Heusler LuPd2In by r2SCAN, for the best-conducting or the mean polarisation -> lowest plasmon energy for the most conductive or the average polarisation 12.22 eV